{"formula": "Zn₄Si₃GeN₈", "sg": "#1", "case": "at 6 GPa", "xc": "PBEsol", "mean atomic volume [Å3/atom]": 10}
{"formula": "IrCu₂Al₄", "sg": "#65", "xc": "r2SCAN", "ρ(300 K) [uOhm cm]": 10}